Simulation summary

AgAlSiO₄ (space group I4̄), B_Si defect, 1 out of 5
functional: mBJ
net μ_spin per cell: 1 Bohr magnetons
maximum atom-resolved spin moment: 0.161 Bohr magnetons